DFT results

LDA predicts that Li4CaSb2 (space group R-3m) (remark: doubtful: it includes the strain energy of another functional's geometry) has a ΔHf of -0.81 eV per atom.
HSE06 predicts that Ti4MoAl (space group P4/mmm) has a ΔHf of -0.13 eV per atom.
HSE06 predicts that cubic Zn3GeN (space group No. 221) has a ΔHf of 0.41 eV per atom.
SevenNet-l3i5 (machine-learned potential) predicts that cubic TiCu2 (space group No. 227) has a ΔHf of -0.06 eV per atom.
r2SCAN gives hexagonal VRu3 (space group No. 194) a ΔHf of -0.12 eV per atom.
WC gives monoclinic Rb3LaCl6 (space group No. 12) (remark: doubtful: it includes the strain energy of another functional's geometry) a ΔHf of -2.19 eV per atom.
LDA predicts that Sr2SnO4 (space group Cmce) (remark: doubtful: it includes the strain energy of another functional's geometry) has a ΔHf of -2.75 eV per atom.
PET-OMAD-S (machine-learned potential) predicts that tetragonal ordered GaP0.8Sb0.2 (space group No. 119) has a ΔHf of -0.31 eV per atom.
BEEF-vdW predicts that Ta2AgGa5 (space group P4/mmm) has a ΔHf of 0.06 eV per atom.
AM05 gives orthorhombic ordered W0.5Mo0.5Pt (space group No. 25) (remark: doubtful: it includes the strain energy of another functional's geometry) a ΔHf of -0.31 eV per atom.
MACE-MPA-0 (machine-learned potential) predicts that CdLa2PbO6 (space group R3) has a ΔHf of -2.34 eV per atom.
HSE06 predicts that AlB2-type HfB2 (space group No. 191) has a ΔHf of -1.09 eV per atom. Experiment gives HfB2 (P6/mmm) a formation enthalpy of -336.1 kJ/mol (298 K).
PBEsol predicts that tetragonal KScO2 (space group No. 129) has a ΔHf of -2.79 eV per atom.
PBEsol gives rhombohedral SrPtGe2 (space group No. 166) a ΔHf of -0.73 eV per atom.
RPA@r2SCAN gives rhombohedral Sc2Co3Al (space group No. 166) a ΔHf of -0.36 eV per atom.
PBEsol gives triclinic Sc8CoIr (space group No. 2) a ΔHf of -0.29 eV per atom.
r2SCAN predicts that hexagonal KBeP (space group No. 187) has a ΔHf of -0.56 eV per atom.
LDA gives orthorhombic BaAg2AlSn (space group No. 44) (remark: doubtful: it includes the strain energy of another functional's geometry) a ΔHf of -0.31 eV per atom.
LDA gives tetragonal BaBe2Sb2 (space group No. 139) (remark: doubtful: it includes the strain energy of another functional's geometry) a ΔHf of -0.34 eV per atom.
rVV10 gives rhombohedral PtO2 (space group No. 166) a ΔHf of -0.60 eV per atom. Experiment gives PtO2 (phase not stated) a formation enthalpy of -134 kJ/mol (298 K).
r2SCAN gives monoclinic Al6AsP2Sb3 (space group No. 12) a ΔHf of -0.13 eV per atom.
BEEF-vdW predicts that ZnAl3 (space group P-6m2) has a ΔHf of 0.05 eV per atom.
PBEsol predicts that rhombohedral TlPbTeCl (space group No. 160) has a ΔHf of -0.62 eV per atom.
LDA gives rhombohedral KMg4Sb3 (space group No. 166) a ΔHf of -0.48 eV per atom.